Simulation summary

TASK predicts that an O vacancy with added F near the interface of amorphous Hf0.5Zr0.5O2 on amorphous SiO2 (0.3 Å into the amorphous Hf0.5Zr0.5O2 from interface 1) (remark: one site in one model; includes a wider rearrangement of the stack; its depth differs with its charge; the same calculation in HSE06 missed its lab check) has a trap energy ET − EV for the +1/-1 transition, with respect to the a-Hf₀.₅Zr₀.₅O₂ valence band of 3.67 eV.